Computed values

## PtCu3 (space group Pm-3m), (111) surface, 8.6 Å film
PBE results
mean distance to the nearest neighbour: 2.603 Å
distance between the film's outermost nuclei: 6.438 Å
shortest distance between two atoms: 2.590 Å

## (11-20) Ga2SiTe surface (space group P3m1, No. 156), slab thickness = 4.1 Å
PBE results
mean distance to the nearest neighbour: 2.469 Å
distance between the film's outermost nuclei: 2.881 Å
shortest distance between two atoms: 2.401 Å

## cinnabar HgTe (space group P3121), (10-10) surface, 6.8 Å film
PBE results
mean distance to the nearest neighbour: 2.756 Å
distance between the film's outermost nuclei: 4.479 Å
shortest distance between two atoms: 2.689 Å

## 4Ha-NbSe2, freestanding sheet, thickness 1 layer
r²SCAN+D3(BJ) results
mean distance to the nearest neighbour: 2.601 Å
height between the outermost atoms: 3.326 Å
lattice constant a: 3.464 Å

## MnP-type NiSi (space group Pnma), (001) surface, 8.4 Å film
PBE results
mean distance to the nearest neighbour: 2.283 Å
distance between the film's outermost nuclei: 7.183 Å
shortest distance between two atoms: 2.262 Å

## (010) Hf2CN surface (space group Pmmn, No. 59), slab thickness = 6.9 Å
PBE results
mean distance to the nearest neighbour: 2.236 Å
distance between the film's outermost nuclei: 4.693 Å
shortest distance between two atoms: 2.166 Å

## (101) CoSn2 surface (space group I4/mcm, No. 140), slab thickness = 4.2 Å
PBE results
mean distance to the nearest neighbour: 2.634 Å
distance between the film's outermost nuclei: 2.808 Å
shortest distance between two atoms: 2.624 Å

## (100) Fe2Co4Ni surface (space group C2/m, No. 12), slab thickness = 14.9 Å
PBEsol results
mean distance to the nearest neighbour: 2.421 Å
distance between the film's outermost nuclei: 14.01 Å
shortest distance between two atoms: 2.384 Å

## (010) orthorhombic MgGeN2 surface (space group Pna21, No. 33), slab thickness = 13.3 Å
PBEsol results
mean distance to the nearest neighbour: 1.888 Å
distance between the film's outermost nuclei: 11.91 Å
shortest distance between two atoms: 1.748 Å

## GeZrO4 (space group Cmmm), (010) surface, 10.0 Å film
r²SCAN results
mean distance to the nearest neighbour: 1.941 Å
distance between the film's outermost nuclei: 9.164 Å
shortest distance between two atoms: 1.839 Å

## (010) FeNiSi2 surface (space group Pmn21, No. 31), slab thickness = 15.9 Å
PBEsol results
remark: doubtful
mean distance to the nearest neighbour: 2.271 Å
distance between the film's outermost nuclei: 15.11 Å
shortest distance between two atoms: 2.251 Å

## (110) B1 InN surface, slab thickness = 11.5 Å
PBEsol results
mean distance to the nearest neighbour: 2.270 Å
distance between the film's outermost nuclei: 9.795 Å
shortest distance between two atoms: 2.196 Å